SiN(C(CH$_{3}$)(NCH$_{3}$))(CH$_{3}$) on the Ni-terminated δ-Ni$_{2}$Si(100) surface (b < a < c) by optB88-vdW//rev-vdW-DF2 (remark: the same calculation in rev-vdW-DF2 missed its lab check; the surface itself rearranges) => E$_{f}$ (vs. CH$_{4}$(g), NH$_{3}$(g), SiH$_{4}$(g), H$_{2}$(g)) 2.06 eV
CCHCCHC adsorbed on Ru(0001) precovered with 9.8 O per nm², 1.02 nm² cell by RPBE//rev-vdW-DF2 (remark: the same calculation in rev-vdW-DF2 missed its lab check on clean surfaces; the layer rearranges into a higher form than its reference, and a lower one may exist) => reaction energy of formation from gaseous CH$_{4}$ and gaseous H$_{2}$ 9.00 eV, change in E$_{ads}$ with respect to the pristine surface (positive = less strongly bound) 2.25 eV
substitutional N at the O site in amorphous In$_{2}$O$_{3}$, O site with O–In bonds of 2.04, 2.05 and 2.10 Å before defect formation, ε$_{F}$ at the CBM, μ = ½E(N$_{2}$) and ½E(O$_{2}$) by HISS (remark: a learned potential made the glass; not checked against measurements, and a related check on crystals missed; one site in one model; may include the glass's own relaxation) => defect formation energy, q = +1 5.18 eV, defect formation energy, q = -1 3.98 eV
acac adsorbed on Al/Ni-terminated NiAl(110) precovered with 6.4 O per nm², 0.94 nm² cell, acac: acetylacetonate by r2SCAN+rVV10//rev-vdW-DF2 (remark: the same calculation in rev-vdW-DF2 missed its lab check on clean surfaces; the search may have missed a lower arrangement of the layer) => E$_{f}$ [CH$_{4}$(g)/H$_{2}$O(g)/H$_{2}$(g) reference] 4.19 eV, change in E$_{ads}$ with respect to the pristine surface (positive = less strongly bound) -0.43 eV